Calculated properties

With r2SCAN+rVV10, we obtain for the reaction O-H* + Hf(NMe2)4 → O-Hf(NMe2)3* + HNMe2 (Hf(NMe2)4 = tetrakis(dimethylamido)hafnium) at a full inhibitor layer of benzotriazole (bound by benzotriazole + OH* → C6H4N3* + H2O; 4.2 per nm²) on a-HfO2 (6.7 OH/nm²) (1.19 nm² cell) (remark: not checked against measurements; a surface atom is drawn up, over an unknown barrier; one patch of a glass that a learned potential made) a reaction energy (from the separated reactants to the adsorbed products) of 1.32 eV and a reaction energy (from the separated reactants to the separated products) of 1.45 eV.

With rev-vdW-DF2//r2SCAN+rVV10, we obtain for the reaction F* + MoCl5 → Cl* + MoFCl4 on TiN(111) slab with F adatoms filling all the positions that would continue the N sublattice (0.93 nm² cell) (remark: not checked against measurements) a reaction energy (from the separated reactants to the adsorbed products) of -0.55 eV, a reaction energy (from the separated reactants to the separated products) of -0.05 eV and a desorption energy of the gaseous product of 0.50 eV.

With transition-state theory on rev-vdW-DF2//r2SCAN+rVV10, we obtain for tetraisopropoxohafnium adsorbed on a full inhibitor layer of butanethiol (bound by BuSH → C4H9S* + ½ H2; 6.1 per nm²) on bare W(110) slab (1.48 nm² cell, gas at 10 Pa) (remark: not checked against measurements; with estimated vibrations) a log10 of the equilibrium fractional coverage by the intact molecule, ignoring reactions (250 °C) of -10.7.